formula & space group & system & functional & remark & result & measured \\
\hline
AgCuIn$_{2}$Se$_{4}$ & #121 & - & r2SCAN+rVV10 & - & root mean square atomic displacement (Ag, ∥ c, 298 K) 0.212 angstrom; Ag RMS displacement ⊥ c at 298 K 0.171 angstrom; root mean square atomic displacement (Cu, ∥ c, 298 K) 0.153 angstrom; Cu RMS displacement ⊥ c at 298 K 0.154 angstrom; root mean square atomic displacement (In, ∥ c, 298 K) 0.127 angstrom; In RMS displacement ⊥ c at 298 K 0.118 angstrom & - \\
γ-InSe & R3m & holes & PBEsol on HSE06 bands+SOC & - & conductivity effective mass along a at 300 K 1.4 mₑ; inertial (conductivity) effective mass parallel to c at 300 K 0.13 mₑ & - \\
rutile GeO$_{2}$ & - & - & r2SCAN & - & frequency of the highest phonon mode 855 cm⁻¹; average phonon frequency 455 cm⁻¹; Debye temperature θ$_{D}$ from the average phonon frequency 873 K; maximum phonon gap 20 cm⁻¹; zero-point energy correction 84.6 meV per atom; constant-volume specific heat (Cv, 298 K) 0.482 J/(g K) & Debye temperature = 773.3 K (rutile, 293 K, from elastic constants, Hill average of single-crystal elastic constants, ultrasonic pulse) \\
IrTaO$_{4}$ & #109 & n-type carriers & r2SCAN+SOC & The undoped crystal's own electrons and holes change the coefficient by 10 μV/K or more up to 10¹⁸ per cm³ at 900 K, and the second set's often at heavier doping and lower temperature too. Those values hang on the gap, and on giving electrons and holes the same relaxation time. r2SCAN usually makes a gap too narrow. HSE06 gives these bands a gap of 2.34 eV & maximum PF/τ at 300 K with a Seebeck coefficient of at least 100 μV/K in magnitude 10 ×10¹⁰ W/(m K² s) & - \\
P-Cu$_{2}$WS$_{4}$ & - & absolute temperature 600 K & r2SCAN+rVV10 & - & κ$_{L}$ 3.4 W/(m K); isotopically pure lattice thermal conductivity 3.4 W/(m K); κ$_{L}$ at 100 nm grain size 2.5 W/(m K); lattice thermal diffusivity 1.8 mm²/s; isochoric volumetric heat capacity 1.87 MJ/(m³ K); anharmonic linewidth/frequency (heat-capacity-weighted, %) 3.9 & - \\
V$_{3}$N$_{2}$ & #167 & - & r2SCAN & - & V RMS displacement per axis at 298 K 0.056 angstrom; N RMS displacement per axis at 298 K 0.060 angstrom & - \\
AgIn5S8 & F-43m & - & r2SCAN & - & centroid of the Ag-projected phonon DOS 82 cm⁻¹; centroid of the In-projected phonon DOS 116 cm⁻¹; centroid of the S-projected phonon DOS 242 cm⁻¹ & - \\
BaSrZnN2 & I4mm & - & r2SCAN & - & Ba RMS displacement per axis at 298 K 0.094 angstrom; Sr RMS displacement per axis at 298 K 0.104 angstrom; Zn RMS displacement per axis at 298 K 0.098 angstrom; N RMS displacement per axis at 298 K 0.117 angstrom & - \\